Computed values

PBEsol gives tetragonal NbCo₂Al(110) in P4/mmm, tetragonal (t_film = 5.9 Å) a workfunction of 4.14 eV. r2SCAN+rVV10 gives tetragonal PtNi₃Al₄(110) in P4/mmm, tetragonal (t_film = 4.1 Å) a workfunction of 4.95 eV. PBE gives a slab cut parallel to the (111) plane of Fe₃Pt (roughly 11 Å in thickness, outermost Fe sites occupied by Ru) a workfunction of 5.19 eV. PBE gives orthorhombic WMo₂(001) in Fmmm, orthorhombic (t_film = 6.7 Å) a workfunction of 4.61 eV. PBEsol predicts that a slab cut parallel to the (010) plane of FeNiB₂ (film thickness ~9 Å, plane indexed on the ordered lattice) has a workfunction of 5.30 eV. PBE+D3(BJ) gives the Sb_Te⁰ defect (site 1 of 4) in a sheet of BiSb₃Se₂Te₄ (20-site supercell) (remark: doubtful) a workfunction of 5.06 eV. PBEsol gives tetragonal HfCoNiSi₂(100) in I4̄m2, tetragonal (t_film = 3.7 Å) a workfunction of 4.46 eV. PBE+D3 predicts that orthorhombic SnBi(001) in Cmce, orthorhombic (t_film = 13.0 Å) has a workfunction of 3.99 eV. r2SCAN gives orthorhombic FeSbAs(100) in Pmn2₁, orthorhombic (t_film = 7.6 Å) (remark: doubtful) a workfunction of 4.49 eV. PBEsol predicts that orthorhombic ZrTiSi₄(110) in F222, orthorhombic (t_film = 6.4 Å) has a workfunction of 4.13 eV. revPBE predicts that cubic PtInGa(110) in F4̄3m, cubic (t_film = 10.9 Å) has a workfunction of 4.06 eV. PBE gives the (010) surface of ZrGe in Pnma (7.9 Å film) a workfunction of 3.51 eV. AM05 gives orthorhombic MnCoPdNi(110) in Pmm2, orthorhombic (t_film = 8.6 Å) a workfunction of 4.63 eV. PBE predicts that tetragonal CoAl₂(001) in I4/mmm, tetragonal (t_film = 4.1 Å) has a workfunction of 3.81 eV. PBEsol gives A15 tungsten(001) (t_film = 8.2 Å) a workfunction of 4.41 eV. In experiments on W (Im-3m), the work function is 4.5 eV (single crystal, (001) face, photoemission). PBE gives a (110) film of CoAl (about 8 Å thick, with Pt for the outermost Al) (remark: doubtful) a workfunction of 4.59 eV.